Calculated properties

[r²SCAN+rVV10] clean Cu(111) surface, O atom (in O3Ru; bonded to Ru) of the adsorbed product of the step RuO4 → RuO3* + O*, coverage 1.14 × 10¹⁴ cm⁻² (remark: the product may have lower forms): bond length O-Ru = 1.66 Å, height above the adsorbate-free surface's top heavy atom = 3.4 Å
[r²SCAN+rVV10] monoclinic P21/c Hf0.5Zr0.5O2 with 3.12% cation-site Ca doping and 1.56% of O sites vacant for charge compensation, on a (001) polar-phase template at -3% epitaxial strain, in its own energetically favored orientation, one Zr16Hf15CaO63 quasirandom configuration: mean Born effective charge of Ca = 2.59 e, mean Born effective charge of Hf = 5.17 e, mean Born effective charge of Zr = 5.24 e, mean Born effective charge of O = -2.60 e
[harmonic transition-state theory on RPBE//rev-vdW-DF2] dissociation of adsorbed CH2N into HCN* and H* on Si-terminated t-WSi2(112) (tetragonal) (remark: the barrier may be too low, as DFT didn't follow the whole path): log10 of the forward rate constant in s⁻¹ (200 °C) = -0.5, log10 of the forward rate constant in s⁻¹ (300 °C) = 1.9, log10 of the forward rate constant in s⁻¹ (400 °C) = 3.7
[rev-vdW-DF2] α-cristobalite SiO2(101) with a surface NH2 density of 4.9 nm⁻², band of the antisymmetric deformation of CH3 bonded to N (mixed with the antisymmetric deformation of CH3 bonded to C; 6 modes per cell) at the reacting site after the step N-H* + Hf(NEtMe)4 → N-Hf(NEtMe)3* + HNEtMe, simulation cell of 1.6 nm² (remark: not checked against measurements; one of several forms of this termination; the product may have lower forms): infrared intensity (per cell, field normal to the surface) = 7.0 km/mol
[transition-state theory on r²SCAN+rVV10] a-TiO2 slab with 4.1 surface OH per nm², reaction MoCl5 → MoCl4* + Cl* at a full inhibitor layer of acetic acid (bound by AcOH + OH* → C2H3O2* + H2O; 4.1 per nm²), supercell area 1.46 nm², p_gas = 10 Pa (remark: not checked against measurements; one patch of a glass that a learned potential made; with estimated vibrations): Arrhenius activation energy of the reaction from the adsorbed state (400 °C) = 0.66 eV, log10 of the prefactor of the reaction from the adsorbed state in s⁻¹ (400 °C) = 13.2, log10 of the rate constant of the reaction from the adsorbed state in s⁻¹ (400 °C) = 8.2, log10 of the reverse rate constant in s⁻¹ (400 °C) = 10.9, log10 of the forward rate per site in s⁻¹, ignoring the reverse reaction (400 °C) = 1.5
[a collision-limit estimate on ωB97M(2)//PBE0-D3(BJ)] gas-phase reaction Pb(OH)3 → Pb(OH)2 + OH (remark: not checked against measurements): log10 of an upper bound on the high-pressure rate constant in s⁻¹ (200 °C) = 7.0, log10 of an upper bound on the high-pressure rate constant in s⁻¹ (300 °C) = 8.6, log10 of an upper bound on the high-pressure rate constant in s⁻¹ (400 °C) = 9.8
[ωB97M-V/C-PCM//B3LYP-D4] In–Sb bond cleavage in In(OH)2(H2O)-SbH2 (a cluster model of InSb) by HBr in aqueous solution, 3 additional explicit water molecules, 1 M preassociated etchant, direct pathway without adduct formation (remark: this method missed its lab check; the change with temperature is unreliable; a lower path may exist; the metal has fewer neighbors than in many solids, so may react far more easily than its film; the metal may hold too few waters; ωB97M-V's barriers on metals are below measured ones): log10 of the Eyring rate per bond in s⁻¹ (80 °C, 1 mol/L of preassociated etchant) = -12.4
[scalar-relativistic LDA] silicon–antimony neutral-atom pair in isolation, collision treated classically, repulsive wall only, lowest state found, as a function of relative translational energy (remark: not checked against measurements; the basis may hold a barely bound electron too tightly): momentum-transfer cross section (at 3000 eV) = 0.588 Å²
[HISS] V_O–F complex near the a-Al2O3/a-InGaZn4O7 interface, 0.2 Å into the a-Al2O3 from interface 1 (remark: one site in one model; a nearby site is lower; a lower state of another sort isn't counted; not checked against measurements): binding energy (positive if bound) relative to a free F atom (charge +1 before and after) = 6.34 eV
[ωB97X-D3(BJ)] gaseous TeBr(NH2), name: amidobromotellurium: Hirshfeld charge on the Te atom = 0.22 e, Hirshfeld charge on the Br atom = -0.17 e, Hirshfeld charge on the amido ligand = -0.04 e
[HSE06 (partly with r²SCAN force constants) + T-matrix and Boltzmann transport] β-Si3N4 [P63/m], Be on Si's site, charge -2, no free-carrier scattering, 1e20 defects/cm³, averaged over directions (remark: the same calculation in r2SCAN missed its lab check on dopants that give free carriers; the defect's scattering is probably a little low; the change in the bonds probably reaches beyond the atoms calculated; this method makes the pure crystal's conductivity far too high; a defect's relative effect may be much too large): reduction of the lattice thermal conductivity at 300 K = 22 %
[r2SCAN meta-GGA] the Si adatom on Si-terminated MnP-type RhSi(011), ideal cut, lowest-energy termination (remark: not checked against measurements): Vineyard attempt frequency (across [100]) = 1.1 THz, magnitude of the saddle's imaginary frequency (across [100]) = 2.2 THz
[HSE06 ΔSCF on r²SCAN geometries] non-crystalline In–Ga–Zn oxide with [In]:[Ga]:[Zn] = 1:4:1, metal with a share of the trapped electrons at an O vacancy holding one H (charge -1; with two electrons trapped on metals) (remark: not checked against measurements; a learned potential made the glass; without the cell's charged background, about 0.2 eV higher per unit of positive charge; some sites may ionize in a larger cell; some sites include a lasting rearrangement of the glass; most sites are probably less stable than at charge +1): core-level Ga 2p binding-energy shift (relative to its element's mean in the defect-free film, mean over 7 sites where that is Ga) = -0.60 eV, core-level Ga 2p binding-energy shift (relative to its element's mean in the defect-free film, lowest of 7 sites where that is Ga) = -1.06 eV, core-level Ga 2p binding-energy shift (relative to its element's mean in the defect-free film, highest of 7 sites where that is Ga) = 0.20 eV
[PBEsol ΔSCF on r²SCAN+rVV10 geometries] bare Mo(110), surface Mo atom (bonded to 10 Mo, and to Cl of the adsorbate; 0.1 Å above the adsorbate-free surface's top heavy atom) beside intact adsorbed SiMe3Cl, coverage 0.89 per nm² (remark: its lab check passed, but had no case like this; at best metastable, as a reacted form is lower): core-level Mo 3d5/2 binding energy (from the Fermi level, calibrated to one measured line) = 227.77 eV, core-level Mo 3d5/2 binding-energy shift (relative to the substrate's own line) = -0.13 eV
[HSE06 on r²SCAN geometries] SiC (carborundum) [F-43m], interstitial He at the (111) extrinsic stacking fault, charge state 0 (remark: not checked against measurements): segregation energy (on the lowest site in or beside the fault, negative if bound) = -0.556 eV
[DFT (PBEsol)] MgO (magnesium monoxide) [Fm-3m], Co_Mg, charge state +1: distance from Co to O (the 6 nearest O) = 1.99 Å, stretching force constant between Co and O (the 6 nearest O) = 4.2 eV/Å²